Q: What does r2SCAN meta-GGA give for the (110) surface of LiTiIrAl (F-43m)?
A: The electron work function is 4.15 eV.

Task: estimate the r2SCAN+rVV10 result for the (102) surface of Mg3HgS4 (I-42m).
Answer: surface energy σ 0.67 J/m^2

Task: estimate the r2SCAN meta-GGA result for PtGeS (#29).
Answer: theoretical density 9.70 g/cm³, energy above the convex hull of competing phases -213 meV/atom and cohesive energy (E_coh) 4.85 eV per atom

Task: estimate the r2SCAN+rVV10 result for HgAg2Ca2 (#12).
Answer: shear elastic modulus 16 GPa and Young's modulus E 44 GPa

Q: What does r2SCAN meta-GGA give for CaSbO3 (#14)?
A: The shear elastic modulus is 62 GPa and the Young's modulus E is 163 GPa.

Task: estimate the r2SCAN+rVV10 result for Hf2N (dihafnium nitride) (#58) (spin polarisation off).
Answer: bulk modulus B_0 204 GPa

Q: What does DFT-LDA give for a (20-21)-oriented AlZr2C MAX phase surface?
A: The surface energy σ is 2.03 J/m^2.

Q: What does r2SCAN+rVV10 give for the (111) surface of Ba2NiWO6 (Fm-3m) (atoms: as cut)?
A: The semilocal ionization energy is 3.93 eV and the electron affinity (semilocal DFT) is 0.89 eV.